According to HSE, Rb2KTlCl4 (P2/m, #10) has a calculated minimum vertical band gap of 5.119 eV.
According to r²SCAN, Sc2ZnGeO6 (R3) has a mean atomic volume of 10.8 A^3/atom.
At the GGA-PBEsol level, Ba2CaRuO6 (I4/m) (remark: not the ground state) shows a DOS near EF (about ±0.4 eV) of 0.413 states/eV per atom, a spin polarisation near the Fermi level of 58.75 % and a largest local magnetic moment (spin contribution) of 1.005 μ_B.
According to PET-OMat-S (machine-learned potential), Ti2ZrNi4Sb4 (I-42m, #121) has a mean atomic volume of 19.2 A^3/atom.
According to GGA-PBEsol, Tl2PtBr5Cl (I4mm, #107) has a lowest optical phonon frequency at Γ (imaginary shown as negative) of -28.55 cm-1.
At the GGA-PBEsol level, NaBiHf2O6 (R3, #146) shows a bulk modulus B0 of 123 GPa.
According to PET-OMat-S (machine-learned potential), Mg2PbS3 (P-3m1, #164) has a lowest optical phonon frequency at Γ (imaginary shown as negative) of 67.67 cm-1.
At the vdW-DF-cx level, Bi2Te2Se (Immm, #71) shows a mean atomic volume of 32.9 A^3/atom.
At the PET-OMAD-S (machine-learned potential) level, L12 TiIr3 (remark: without LO-TO splitting) shows a highest optical phonon frequency at Γ of 208 cm-1.
At the SevenNet-0+D3(BJ) (machine-learned potential) level, ordered CsO4I0.5Br0.5 (I-4m2, #119) shows a ΔEf of -0.71 eV/atom.
At the MACE-MPA-0 (machine-learned potential) level, ScInSe2 (P63/mmc) (on the lattice of ScInS2) shows a lowest optical phonon frequency at Γ (imaginary shown as negative) of 47.02 cm-1.
At the HSE level, NbVN (P4/nmm, #129) shows an elastic modulus C33 of 481.0 GPa, an elastic modulus C44 of 127.2 GPa, a Poisson's ratio (Voigt–Reuss–Hill average) of 0.273, a longitudinal sound speed in the polycrystalline material of 8.161 km s⁻¹, a transverse acoustic velocity vT in polycrystalline form of 4.563 km s⁻¹ and a Debye temperature derived from elastic moduli of 671.8 K.
According to GGA-PBEsol, NaSr2AcTe2Se2 (P2/m, #10) (+2% [010] uniaxial strain) has a mean atomic volume of 32.9 A^3/atom.
At the GGA-PBEsol level, La2Al2TeSe3 (Pm) shows a bulk modulus B0 of 62 GPa.
At the LDA level, RbLiWO4 (I-4, #82) shows a lowest optical phonon frequency at Γ (imaginary shown as negative) of 90.82 cm-1.
According to r²SCAN, ordered Cd0.25Zn0.75Te (P-4m2, #115) has a ΔEf of -0.56 eV/atom.
At the r²SCAN+rVV10 level, Hg3MoN4 (Pmn2_1, #31) shows a calculated band-gap energy of 0.50 eV.
At the r²SCAN level, HfZr2PtS8 (C2/m, #12) shows a hole eff. mass (directional harmonic avg.) of 0.690 m_e, a G_Hill of 27.04 GPa, a Hill Young's modulus EH of 67.51 GPa, a Poisson's ratio (Voigt–Reuss–Hill average) of 0.248 and a longitudinal sound speed in the polycrystalline material of 4.015 km s⁻¹.
At the HSE level, AlNiP (P-6m2, #187) shows a ΔEf of -0.32 eV/atom.
According to LDA, SrLa2 (I4/mmm, #139) has a DOS near EF (about ±0.2 eV) of 1.069 states/eV per atom and a ⟨vF⟩ of 3.010 10⁵ m/s.
At the LDA level, BaHfV2O8 (P-3m1, #164) shows a G_Hill of 28.61 GPa, a Hill Young's modulus EH of 76.61 GPa, an elastic modulus C11 of 139.6 GPa, an elastic modulus C12 of 76.80 GPa and an elastic modulus C13 of 44.90 GPa.
According to PET-MAD-S 1.6 (machine-learned potential), ordered Ge0.4Sn0.6 (R3m, #160) has a mean atomic volume of 30.4 A^3/atom.
At the HSE level, FeInAl2 (I4/mmm, #139) (remark: doubtful) shows a bulk modulus B0 of 87 GPa.
As measured, AlP (phase not stated) at ambient pressure has an electron mobility of 80 cm²/(V s) (300 K, maximum (intrinsic or purest) value) and an electron mobility of 80 cm²/(V s) (300 K, Hall mobility, relatively pure samples). As measured, AlP (zincblende, F-43m) at ambient pressure has an electron mobility of 80 cm²/(V s) (300 K, high-purity). At the PBEsol on HSE06 bands+SOC level, wurtzite AlP (P63mc) (at 2 GPa) shows a direction-averaged μe at 300 K of 344.6 cm2/V·s, an electron mobility (⊥ c, 300 K) of 448.3 cm2/V·s, a μe,∥c (300 K) of 137.0 cm2/V·s, a hole mobility μh at 300 K (averaged over directions) of 110.4 cm2/V·s, a hole mobility in the ab plane at 300 K of 122.7 cm2/V·s and a hole mobility along the c axis at 300 K of 85.74 cm2/V·s.
According to r²SCAN+D4, Cs3TeO4F (P-43m) has a mean atomic volume of 25.9 A^3/atom.
At the TPSS level, CoIrAg (I4mm, #107) (with the lattice vectors of CoNiAg) shows a net magnetic moment μ of 0.55 μB per atom.
According to r²SCAN, Mg2CdZnTe4 (P-4m2) has a unit cell dimension a of 4.517 Å, a c lattice constant of 12.86 Å, a density of 4.662 g/cc and an average nearest-neighbor distance of 2.754 Å.
At the r²SCAN+SOC level, LaPt2Ge2 (I4/mmm, #139) shows a DOS near EF (about ±0.2 eV) of 0.568 states/eV per atom.
According to r²SCAN, ordered Ta0.5Nb0.5Mo4 (Cmmm, #65) has a lowest optical phonon frequency at Γ (imaginary shown as negative) of 113.0 cm-1.
According to PET-OMat-S (machine-learned potential), SrPdNi4 (P-6m2) (remark: without LO-TO splitting) has a highest optical phonon frequency at Γ of 261 cm-1.
According to QSGW, β-oxalic acid (C2H2O4) (under 4 GPa) has a calculated minimum vertical band gap of 7.898 eV.
At the vdW-DF2 level, ordered Mg0.8Cd0.2S0.2Se0.8 (Imm2, #44) shows a mean atomic volume of 27.7 A^3/atom.